[DFT (r2SCAN)] ScAl7N8 (Cm, #8), vanadium incorporated on the Al sublattice, chemically ordered alloy, 2a site, 4 N neighbors, mean bond length 1.91 Å: nearest-neighbor V-N distance (charge state -2) = 2.12 Å, off-centre displacement of the V atom at charge -2 = 0.16 Å
[DFT (r2SCAN)] GaAl7N8 (Cm), vanadium (V, which isn't a vacancy) on Ga's site, an ordered alloy: nearest-neighbor V-N distance (charge state -1) = 2.05 Å, off-centre displacement of the V atom at charge -1 = 0.08 Å